formula  system  theory  remark  ¹⁷O C_Q [MHz]
non-crystalline In-Ga oxide of metal composition In:Ga = 1:5  O atom (bonded to 3 Ga; 3.93 Å from the defect) at interstitial H (charge -1; as a hydroxyl; nearest metals Ga at 2.6 Å, In at 2.7 Å, Ga at 2.8 Å, Ga at 2.9 Å and Ga at 3.2 Å)  HSE06 on r²SCAN geometries  such values missed their lab check; a learned potential made the glass; metals trap two of the electrons, and in HSE06 such forms are almost never as stable as charge +1; includes a lasting rearrangement of the glass  5.82
amorphous In-Ga-Zn oxide (In:Ga:Zn = 1:4:1)  O atom (bonded to 3 Ga at 1.87 to 2.02 Å), defect-free, quenched sample 5  LAK on r²SCAN geometries  such values missed their lab check; a learned potential made the glass  4.76